Calculated properties

We ran r2SCAN meta-GGA on Zr₆PtPb [Pm3̄] and found that its ρ is 9.21 g/cc, its energy above the convex hull of competing phases is 25 meV per atom, its atomisation energy per atom is 5.75 eV/atom and its density of states at the Fermi level is 1.04 per eV per atom.